[PET-OMat-S (machine-learned potential)] CrRbSe2 (R3m): atomic volume = 25.3 Å^3/atom